{"compound": "Sr2SbAs2", "space_group": "P4/mbm, tetragonal", "method": "r2SCAN+rVV10", "400–700 nm absorption cross section per volume of a sphere in water in the small-particle limit [μm²/μm³]": 16, "700–1350 nm absorption cross section per volume of a sphere in water in the small-particle limit [μm²/μm³]": 11}
{"compound": "BaNi2Rh", "space_group": "Pmmn", "method": "r2SCAN", "400–700 nm absorption cross section per volume of a sphere in water in the small-particle limit [μm²/μm³]": 16, "700–1350 nm absorption cross section per volume of a sphere in water in the small-particle limit [μm²/μm³]": 3.8}
{"compound": "La2Pd4InSb3", "space_group": "P-4m2", "method": "r2SCAN", "400–700 nm absorption cross section per volume of a sphere in water in the small-particle limit [μm²/μm³]": 20, "700–1350 nm absorption cross section per volume of a sphere in water in the small-particle limit [μm²/μm³]": 8.4}
{"compound": "ZrTi6Sb6", "space_group": "P6/mmm, hexagonal", "method": "r2SCAN", "400–700 nm absorption cross section per volume of a sphere in water in the small-particle limit [μm²/μm³]": 13, "700–1350 nm absorption cross section per volume of a sphere in water in the small-particle limit [μm²/μm³]": 5.1}
{"compound": "YNiAl5", "space_group": "P4/mmm", "method": "r2SCAN", "400–700 nm absorption cross section per volume of a sphere in water in the small-particle limit [μm²/μm³]": 11, "700–1350 nm absorption cross section per volume of a sphere in water in the small-particle limit [μm²/μm³]": 5.8}
{"compound": "Ta2NbW", "space_group": "P4/mmm, tetragonal", "method": "r2SCAN", "400–700 nm absorption cross section per volume of a sphere in water in the small-particle limit [μm²/μm³]": 14, "700–1350 nm absorption cross section per volume of a sphere in water in the small-particle limit [μm²/μm³]": 5.2}
{"compound": "Sr2IrO4", "space_group": "I41/acd, tetragonal", "method": "r2SCAN", "400–700 nm absorption cross section per volume of a sphere in water in the small-particle limit [μm²/μm³]": 11, "700–1350 nm absorption cross section per volume of a sphere in water in the small-particle limit [μm²/μm³]": 10}
{"compound": "Ta5Rh4Ir", "space_group": "P4/mmm, tetragonal", "method": "r2SCAN", "400–700 nm absorption cross section per volume of a sphere in water in the small-particle limit [μm²/μm³]": 10, "700–1350 nm absorption cross section per volume of a sphere in water in the small-particle limit [μm²/μm³]": 6.7}
{"compound": "Pt9AgZn2", "space_group": "P4/mmm, tetragonal", "method": "r2SCAN", "400–700 nm absorption cross section per volume of a sphere in water in the small-particle limit [μm²/μm³]": 15, "700–1350 nm absorption cross section per volume of a sphere in water in the small-particle limit [μm²/μm³]": 2.9}
{"compound": "Ag5Au", "space_group": "P4/mmm", "method": "r2SCAN", "400–700 nm absorption cross section per volume of a sphere in water in the small-particle limit [μm²/μm³]": 52, "700–1350 nm absorption cross section per volume of a sphere in water in the small-particle limit [μm²/μm³]": 0.48}
{"compound": "Mg6PtCu5", "space_group": "Cmmm", "method": "r2SCAN", "400–700 nm absorption cross section per volume of a sphere in water in the small-particle limit [μm²/μm³]": 16, "700–1350 nm absorption cross section per volume of a sphere in water in the small-particle limit [μm²/μm³]": 2.4}
{"compound": "Sc3PtGa3Ge2", "space_group": "P-62m, hexagonal", "method": "r2SCAN", "400–700 nm absorption cross section per volume of a sphere in water in the small-particle limit [μm²/μm³]": 9.8, "700–1350 nm absorption cross section per volume of a sphere in water in the small-particle limit [μm²/μm³]": 4.2}
{"compound": "Zr2IrGe2", "space_group": "C2/m, monoclinic", "method": "r2SCAN", "400–700 nm absorption cross section per volume of a sphere in water in the small-particle limit [μm²/μm³]": 12, "700–1350 nm absorption cross section per volume of a sphere in water in the small-particle limit [μm²/μm³]": 4.7}
{"compound": "Sc5Ni4Rh", "space_group": "P4/mmm, tetragonal", "method": "r2SCAN", "400–700 nm absorption cross section per volume of a sphere in water in the small-particle limit [μm²/μm³]": 21, "700–1350 nm absorption cross section per volume of a sphere in water in the small-particle limit [μm²/μm³]": 7.9}
{"compound": "B19 MoRh", "method": "r2SCAN", "400–700 nm absorption cross section per volume of a sphere in water in the small-particle limit [μm²/μm³]": 6.8, "700–1350 nm absorption cross section per volume of a sphere in water in the small-particle limit [μm²/μm³]": 3.9}
{"compound": "Ti2Mn", "space_group": "I4/mmm, tetragonal", "method": "r2SCAN", "400–700 nm absorption cross section per volume of a sphere in water in the small-particle limit [μm²/μm³]": 8.6, "700–1350 nm absorption cross section per volume of a sphere in water in the small-particle limit [μm²/μm³]": 3.2}
{"compound": "LaMgSi", "space_group": "C2/m, monoclinic", "method": "r2SCAN", "400–700 nm absorption cross section per volume of a sphere in water in the small-particle limit [μm²/μm³]": 14, "700–1350 nm absorption cross section per volume of a sphere in water in the small-particle limit [μm²/μm³]": 4.6}
{"compound": "YHfPt", "space_group": "P4/nmm, tetragonal", "method": "r2SCAN", "400–700 nm absorption cross section per volume of a sphere in water in the small-particle limit [μm²/μm³]": 20, "700–1350 nm absorption cross section per volume of a sphere in water in the small-particle limit [μm²/μm³]": 6.3}
{"compound": "BaPt2Sb2", "space_group": "C2/m, monoclinic", "method": "r2SCAN", "400–700 nm absorption cross section per volume of a sphere in water in the small-particle limit [μm²/μm³]": 23, "700–1350 nm absorption cross section per volume of a sphere in water in the small-particle limit [μm²/μm³]": 7.3}
{"compound": "Y3In5", "space_group": "Cmmm, orthorhombic", "method": "r2SCAN", "400–700 nm absorption cross section per volume of a sphere in water in the small-particle limit [μm²/μm³]": 15, "700–1350 nm absorption cross section per volume of a sphere in water in the small-particle limit [μm²/μm³]": 4.4}
{"compound": "Mg5Ir", "space_group": "C2/m", "method": "r2SCAN", "400–700 nm absorption cross section per volume of a sphere in water in the small-particle limit [μm²/μm³]": 14, "700–1350 nm absorption cross section per volume of a sphere in water in the small-particle limit [μm²/μm³]": 4.0}
{"compound": "MgZrRhGa", "space_group": "F-43m, cubic", "method": "r2SCAN", "400–700 nm absorption cross section per volume of a sphere in water in the small-particle limit [μm²/μm³]": 14, "700–1350 nm absorption cross section per volume of a sphere in water in the small-particle limit [μm²/μm³]": 5.4}
{"compound": "Ba3Ag4Bi4", "space_group": "Immm, orthorhombic", "method": "r2SCAN+rVV10", "400–700 nm absorption cross section per volume of a sphere in water in the small-particle limit [μm²/μm³]": 12, "700–1350 nm absorption cross section per volume of a sphere in water in the small-particle limit [μm²/μm³]": 3.7}
{"compound": "Ca2Pt2ZnSn3", "space_group": "Cm, monoclinic", "method": "r2SCAN", "400–700 nm absorption cross section per volume of a sphere in water in the small-particle limit [μm²/μm³]": 17, "700–1350 nm absorption cross section per volume of a sphere in water in the small-particle limit [μm²/μm³]": 6.6}